Computed values

Q: What does DFT-r2SCAN give for Mg2ZnTe3 (Cmc2_1)?
A: The bulk modulus B is 41 GPa.

Task: estimate the perturbation theory (r²SCAN) result for Ge2TeSe (R3m) (temperature: 900, bands: hse06, carriers: electrons, doping: 19).
Answer: electronic dielectric constant supplied to AMSET 29.6

Task: estimate the Boltzmann equation in r²SCAN+rVV10, with Na's mass set to 2 result for NaSnP (P6_3mc) (temperature: 300, grain: 20, mass of: Na, mass: 2.0).
Answer: relative coherence contribution to the lattice thermal conductivity at 300 K (BTE, r2SCAN, one element's mass changed) 1.08 %, Γ_4ph/Γ_total of heat-carrying phonons at 300 K (r2SCAN, BTE, mass of one element changed) 13.9 %, mean free path above which phonons carry half of the heat at 300 K (Boltzmann transport equation, r²SCAN, altered mass for one element) 40.0 nm, lattice thermal conductivity along the a axis at 300 K from the Boltzmann transport equation in r2SCAN with the atomic mass of one element changed 8.38 W/m-K, κ_L along b at 300 K (r2SCAN, phonon BTE, modified mass for one element) 8.38 W/m-K and κ_L along c at 300 K (r2SCAN BTE, mass of one atomic species changed) 2.71 W/m-K

Task: estimate the Boltzmann equation in the hybrid HSE06, with Y's mass set to 27 result for Y2HfO5 (Cmcm) (temperature: 300, grain: 20, mass of: Y, mass: 27.0).
Answer: HSE06 mean phonon thermal conductivity κ_ph from the Boltzmann transport equation for 20 nm grains at 300 K with the mass of one atomic species altered 4.09 W/m-K

Task: estimate the AMSET without the carriers' screening of phonons (r²SCAN's bands fitted to HSE06's, with spin-orbit coupling) result for SrZnPF (P4/nmm).
Answer: polar optical phonon (POP) fraction of intrinsic hole scattering at 600 K 96 %, thermoelectric power factor (PF) anisotropy ratio, best/worst axis, with hole doping optimized for the best axis (AMSET, T = 600 K) 633.7, p-type PF_max (AMSET, best axis, 600 K) 25.6 μW/(cm K²), AMSET electrical conductivity at 600 K for a hole concentration of 10¹⁹ cm⁻³ 13 S/cm and hole mobility at p = 10¹⁹ cm⁻³ and 600 K (AMSET) 8 cm²/(V s)

Q: What does Boltzmann equation in r²SCAN, with Ta's mass set to 32 give for wolframite-type ScTaO4 (P2/c) (temperature: 300, mass of: Ta, mass: 32.0)?
A: The relative coherence contribution to the lattice thermal conductivity at 300 K (BTE, r2SCAN, one element's mass changed) is 4.33 %, the Γ_4ph/Γ_total of heat-carrying phonons at 300 K (r2SCAN, BTE, mass of one element changed) is 3.7 %, the mean free path above which phonons carry half of the heat at 300 K (Boltzmann transport equation, r²SCAN, altered mass for one element) is 27.0 nm, the lattice thermal conductivity along the a axis at 300 K from the Boltzmann transport equation in r2SCAN with the atomic mass of one element changed is 11.51 W/m-K, the κ_L along b at 300 K (r2SCAN, phonon BTE, modified mass for one element) is 8.72 W/m-K and the κ_L along c at 300 K (r2SCAN BTE, mass of one atomic species changed) is 13.68 W/m-K.

Task: estimate the r²SCAN+U+rVV10 result for MoO(PO4) (P4/n).
Answer: G-modulus 56 GPa and E 131 GPa

Q: What does DFT-r2SCAN give for NbRhGe (Pnma)?
A: The cell volume per atom is 15.4 A^3/atom.

Task: estimate the DFT-HSE06 result for Bi12RuO20 (I23).
Answer: cell volume per atom 16.4 A^3/atom

Task: estimate the PBEsol, with the gap widened to HSE06's result for RbNa2NbO4 (I-42m).
Answer: optical dielectric constant ε_∞ with the gap opened to match HSE06 2.6 and ε_static (E_g widened to the HSE06 value) 6.5

Q: What does DFT-HSE06 give for Ge4SiSe6 (Cc)?
A: The calculated VBM–CBM gap is 1.78 eV.

Task: estimate the DFT-r2SCAN result for Zr3NiO (Cmcm).
Answer: density ρ 7.22 g cm⁻³, energy relative to the most stable decomposition products -25 meV per atom, E_coh per atom 6.30 eV atom⁻¹ and DOS at E_F 0.63 per eV per atom